Simulation summary

near-interfacial V_O in an amorphous ZrO$_2$/Al$_2$O$_3$ bilayer, both layers amorphous, a-Al$_2$O$_3$ side of interface 1, d = 0.1 Å
functional: HISS
remark: one site in one model; the defect moves or rebonds away from this site; a lower structure may be missing; the same calculation in HSE06 missed its lab check
E$_t$ − E$_v$ (+2/+1), a-ZrO$_2$: 5.09 eV